DFT results

[GGA-PBEsol] As3B2Ga2Sb [P3m1] (remark: without LO-TO splitting): top zone-centre optical mode = 613 cm⁻¹
[GGA-PBEsol] Sr3Ta2O8 [R-3m], +1% uniaxial strain along [1-100]: volume = 15.7 Å3/atom
[HSE06+D3] 4H-tin disulfide [P63mc], +2% [11-20] uniaxial strain: calculated min. direct gap = 2.507 eV, median optical excitation energy = 6.683 eV, E_strain = 3.309 meV per atom, σ_uniaxial (tensile > 0) = 2.249 GPa [observed: unstrained SnS2 (CdI2 type (C6), P-3m1): smallest direct gap 2.88 eV (direct transition, optical absorption)]
[N12] KBaBi intermetallic [P-62m]: bulk modulus B_0 = 19 GPa